{"formula": "Ge4S6TeSe", "case": "ultrathin sheet", "xc": "r2SCAN", "remark": "doubtful", "energy of mixing from Ge2S3Se and Ge2S3Te as such sheets [meV/atom]": 1.931}